monoclinic HfO$_{2}$ (P2$_{1}$/c), Hg on the Hf site, charge -1, spin 1/2, about C1 symmetry, nucleus: O with 2 Hf at 2.01 to 2.07 Å and 1 Hg at 2.12 Å, 2.69 Å from the atom with the most spin by r2SCAN on HSE06 geometries → electric quadrupole interaction constant eQV_zz/h of O-17 -5.43 MHz, N↑ − N↓ in the atom's Voronoi cell 0.201 electrons